First-principles data

crystal; system; functional; remark; ⁷¹Ga NMR quadrupolar coupling parameter C_Q [MHz]; asymmetry parameter of the nuclear quadrupole interaction
low-density a-InGaZnO4 (ρ = 5.53 g/cm³); "Ga atom (bonded to 4 O; 2.84 Å from the defect) at an O vacancy (charge 0; the missing O was bonded to 1 In, 1 Ga and 1 Zn; nearest metals Ga at 1.5 Å, Zn at 1.7 Å, In at 2.1 Å, Ga at 2.8 Å and Ga at 3.3 Å)"; r²SCAN; "such values missed their lab check; a learned potential made the glass"; 15.2; 0.61